With r²SCAN+U, we obtain for perovskite DyNiO$_{3}$ (space group Pnma) a mean Bader basin volume (Dy) of 12.6 Å³, a mean Bader basin volume (Ni) of 7.3 Å³ and a mean Bader basin volume (O) of 11.0 Å³.

With r2SCAN meta-GGA, we obtain for orthorhombic Ca$_{2}$CdO$_{3}$ (space group Immm) a distance to the next valence band of 0.21 eV.

Calculations on rhombohedral Sc$_{4}$Ni$_{2}$CuAg (space group R$\bar{3}$m) with r2SCAN meta-GGA yield a permittivity at 633 nm (ε1) of 1.1 and a permittivity at 633 nm (ε2) of 8.3.

With r²SCAN+U, we obtain for tetragonal Ba$_{2}$InUO$_{6}$ (space group I4/m) a mean Bader basin volume (Ba) of 23.3 Å³, a mean Bader basin volume (In) of 11.4 Å³, a mean Bader basin volume (U) of 14.7 Å³ and a mean Bader basin volume (O) of 14.1 Å³.